Computed values

We ran PBEsol on Rb3YCl6 in R-3 and found that its Voigt–Reuss–Hill shear modulus is 5.18 GPa, its aggregate Young's modulus Y (VRH) is 13.87 GPa, its stiffness matrix element C11 is 26.52 GPa, its stiffness matrix element C12 is 14.54 GPa and its stiffness matrix element C13 is 9.26 GPa.
When ZnSrLiF6 in P312 is calculated with PET-MAD-S 1.6 (machine-learned potential), the enthalpy of formation is -2.97 eV/atom.
When Pd5Ge in R32 is calculated with r²SCAN+SOC, the volume per atom is 14.8 Å³ per atom.
We ran PBEsol on Zn2LuSrSi2 in P-3m1 and found that its enthalpy of formation is -0.52 eV/atom.
When TiSi4TaC6 in P3m1 is calculated with PBEsol (remark: doubtful: the average over energy may be far from the value at the Fermi level itself, and can even change the other way), the electronic DOS in a window of about ±0.4 eV centered on the Fermi energy is 0.175 states/eV per atom.
We ran r2SCAN on CoIrMoW in Pmmm (keeping the WMoIrPt lattice) and found that its mean nearest-neighbour distance is 2.730 Å and its average nearest-neighbor distance at the 12-coordinate Co site is 2.768 Å.
When RuAg3Yb2Si4 in C222 is calculated with PET-OMat-S (machine-learned potential), the bulk modulus K is 117 GPa.
When ZnHgMg2Te2Se2 in Pmm2 is calculated with r²SCAN+D3(BJ), the direction-averaged hole mass mh (harmonic mean) is 0.344 mₑ.